First-principles data

Within r2SCAN+rVV10, hexagonal W2Se3S [P63/mmc] is found to have a magnetization M of 0.00 μB per atom.
Within r2SCAN, the (001) surface of tetragonal Pt7ZnGa4 [P4mm] is found to have a surface energy σ of 1.13 J/m².